Computed values

SG4 gives Fe replacing Co (site 2 of 2) in Co6Hf2ZrSi6 (C2/m) (1 out of 12) a density of states within about 0.4 eV of the Fermi level of 0.552 states/eV per atom.
r2SCAN+D3(BJ)-ATM gives the (010) surface of Sr3In4Al2 (C2/m) (9.7 Å film) a density of states within about 0.2 eV of the Fermi level of 0.642 states/eV per atom.
r2SCAN meta-GGA predicts that a neutral Pd vacancy (site 2 of 4) in Pd9Cu2Bi (P4/mmm) (24-atom supercell) has a mean outward shift of the defect site's first shell of neighbours of -0.053 Å and a largest shift of a host atom of 0.124 Å.
r2SCAN meta-GGA gives the (110) surface of ZrPdAg (I4mm) (12.3-Å-thick slab) a mean distance to the nearest neighbour of 2.764 Å, a distance between the film's outermost nuclei of 9.939 Å and a shortest distance between two atoms of 2.671 Å.
DFT (PBEsol) gives Cd replacing Na in Na2Ba2UO2S4 (P-1) (with 25% cadmium) a net spin moment of the cell of 1 μB and a largest spin moment on one atom of 0.483 μB.
r2SCAN meta-GGA gives Ag replacing Si in B20 CoSi (P213) (1 out of 16) (remark: doubtful: the moment doesn't fit the electron count, so bands are partly filled on this k-mesh) a net spin moment of the cell of 4.555 μB and a largest spin moment on one atom of 0.614 μB.
GFN1-xTB (tight binding) gives P substituting for Se (site 2 of 4) in NbMo3Se8 (P-6m2) (1 in 24) (remark: doubtful: it relaxed to a cell whose proportions differ from the given one's by over 8%) a density of states within about 0.4 eV of the Fermi level of 0.491 states/eV per atom.
MS0 predicts that the (100) surface of La2Pt2In (P4/mbm) (11.8-Å-thick slab) (remark: doubtful) has a density of states within about 0.2 eV of the Fermi level of 0.620 states/eV per atom.